DFT results

ordered Hf0.5Ti0.5O2 (space group Pc), (010) face, 14.2-Å-thick slab | vdW-DF-cx | IP: 7.61 eV
Ga5PAs4 (space group R3m), (11-20) surface, 4.0 Å film | revTPSS | IP: 5.29 eV
ordered SrSe0.5S0.5 (space group P4/mmm), (110) face, 6.2-Å-thick slab | HSE06@PBE | IP: 5.24 eV
Mo3NaSe3 (space group P6_3/m), (0001) face, 4.5-Å-thick slab | PBE | IP: 4.27 eV
Ag2Se (space group Cmcm), (100) surface, 9.0 Å film | HSE06@PBE | IP: 5.96 eV
beta-AlGaO3 (space group C2/m), (100) face, 6.0-Å-thick slab | PBEsol | IP: 7.22 eV
orthorhombic MgSiN2, (100) face, 13.2-Å-thick slab | PBEsol | IP: 4.86 eV
Ga3As2Sb (space group P3m1), (11-20) face, 4.2-Å-thick slab | PBE | IP: 5.11 eV
AlScO3 (space group R3c), (11-20) face, 7.5-Å-thick slab | PBE | IP: 6.43 eV
Sn3HfS8 (space group P-3m1), sheet, 3 ML | LDA | IP: 6.83 eV
MoSTe (space group Cm), sheet, 2 ML | rVV10 (remark: doubtful) | IP: 5.48 eV
ZrSSe (space group P3m1), sheet, 1-layer slab | LDA (remark: doubtful) | IP: 5.87 eV
SnSeS (space group Imma), (110) face, 8.0-Å-thick slab | HSE06@PBE | IP: 6.35 eV
Sb4S3SeTe2 (space group Pm), sheet, 2 ML | LDA (remark: doubtful) | IP: 5.09 eV
ordered Sn0.5Ge0.5O2 (space group P-42_1m), (100) face, 7.0-Å-thick slab | PBE | IP: 7.97 eV
InAs, (110) film, about 9 Å thick, with N for the outermost As | HSE06@PBE | IP: 5.21 eV
AlKF4, (100) film, ~7 Å thick, indexed on the ordered crystal's axes, outermost F replaced by H | PBE | IP: 7.20 eV
antifluorite K2S, (111) face, 16.6-Å-thick slab | LDA | IP: 3.50 eV
ZrO2, (100) film, roughly 8 angstroms thick | MS2 | IP: 7.44 eV
ordered Cd0.5Zn0.5Se (space group R3m), (11-20) face, 8.1-Å-thick slab | PBE+D3(BJ) | IP: 5.65 eV
ordered CdS0.5Se0.5 (space group R3m), (11-20) face, 4.3-Å-thick slab | LDA | IP: 6.10 eV
Bi3SbTe6, Se_Te (site 3 of 6) in a sheet, substituted fraction x = 1/12 | PBE | IP: 5.29 eV
α-CdSO4 (space group Pmn21), (100) surface, 16.4 Å film | PBE+D3(BJ) | IP: 7.33 eV
rutile GeO2, (001) face, 5.8-Å-thick slab | LDA | IP: 8.34 eV